| Formula | Symmetry | Case | Functional | Remark | Result |
|---|---|---|---|---|---|
| anatase (titanium dioxide) | - | germanium substituting for titanium (GeTi), charge +1, spin 1/2, about Cs symmetry, nucleus: Ge with 6 O at 1.83 to 1.97 Å, part of the defect, 1.97 Å from the atom with the most spin | PBEsol on HSE06 geometries | - | quadrupole coupling eQVzz/h of ⁷³Ge 11.7 MHz; net spin on the atom (in its Voronoi cell) -0.007 electrons |
| rutile germania | P42/mnm, tetragonal | aluminum substituting for germanium (AlGe), charge 0, spin 1/2, about Cs symmetry, nucleus: Ge with 6 O at 1.83 to 2.02 Å, 2.02 Å from the atom with the most spin | PBEsol on HSE06 geometries | - | quadrupole coupling eQVzz/h of ⁷³Ge -11.5 MHz; net spin on the atom (in its Voronoi cell) -0.004 electrons |
| alpha-quartz SiO2 | P3221 | Ge on Si's site next to a vacancy of O, charge -1, spin 1/2, about C1 symmetry, nucleus: Ge with 3 O at 1.84 to 1.87 Å and 1 Si at 2.62 Å, part of the defect and with the most spin | hybrid DFT (HSE06) | a lower, rearranged state exists | quadrupole coupling eQVzz/h of ⁷³Ge 54.6 MHz; field-gradient asymmetry η 0.67; net spin on the atom (in its Voronoi cell) 0.343 electrons; net s spin on the atom (in its PAW sphere) 0.137 electrons; net p spin on the atom (in its PAW sphere) 0.075 electrons; net d spin on the atom (in its PAW sphere) 0.013 electrons |